GGA-PBEsol gives Be<sub>3</sub>Cd<sub>2</sub>Te<sub>5</sub> (I-4m2) a C<sub>13</sub> of 40.59 GPa, a C<sub>33</sub> of 81.58 GPa, a C<sub>44</sub> of 30.89 GPa, a Hill-averaged Poisson ratio of 0.292, a longitudinal wave speed c<sub>L</sub> in a polycrystal of 3.905 km/s and an aggregate shear-wave velocity V<sub>S</sub> of 2.115 km/s.
HSE06 hybrid DFT gives HfBaN<sub>2</sub> (P4/nmm) (remark: doubtful) a directionally averaged hole effective mass (harmonic mean) of 0.830 m_0.
r2SCAN meta-GGA gives Al<sub>6</sub>CuNi<sub>2</sub>Pt<sub>3</sub> (Cmmm) a lattice parameter a of 5.784 angstrom, a b of 17.47 angstrom, a c-axis length of 3.175 angstrom, a calculated density of 9.607 g/cc and a mean NN distance of 2.580 angstrom.
GGA-PBEsol gives InPd<sub>3</sub>Sc<sub>4</sub> (R-3m) a C<sub>33</sub> of 176.9 GPa, a C<sub>44</sub> of 31.98 GPa, a Hill-averaged Poisson ratio of 0.349, a longitudinal wave speed c<sub>L</sub> in a polycrystal of 4.798 km/s, an aggregate shear-wave velocity V<sub>S</sub> of 2.309 km/s and a Debye temperature (elastic) of 292.4 K.
PET-OMat-S (machine-learned potential) gives SnAuSb (F-43m) a bulk modulus B<sub>0</sub> of 68 GPa.
HSE12s+SOC gives Hf<sub>2</sub>Ge (I4/mcm) ([001] axis strained uniaxially by +0.5%) (remark: doubtful) a DOS near E<sub>F</sub> (about ±0.2 eV) of 0.369 states/eV per atom.
HSE06 hybrid DFT predicts that HgRuBa<sub>2</sub>N (P4/mmm) has a DOS near E<sub>F</sub> (about ±0.2 eV) of 0.486 states/eV per atom.
GGA-PBEsol predicts that In<sub>5</sub>PdY<sub>3</sub> (P-62m) ([1-100] axis strained uniaxially by +0.75%) has a DOS near E<sub>F</sub> (about ±0.2 eV) of 0.315 states/eV per atom, a strain energy of 0.429 meV atom⁻¹ and an axial stress under uniaxial loading (tensile positive) of 0.757 GPa.